Compound  Space group  Theory  Onset of direct absorption at 1 per μm [eV]  Theoretical onset above band gap [eV]  Onset of direct absorption at 10 per μm [eV]  Direct absorption at 589 nm [per μm]  Efficiency of an ideal solar cell 0.5 μm thick by direct absorption [%]
C₆H₂₄B₂CrN₂  C2/c  r2SCAN+rVV10 shifted to the HSE06 gap  4.49  0.02  6.35  0.00  0.0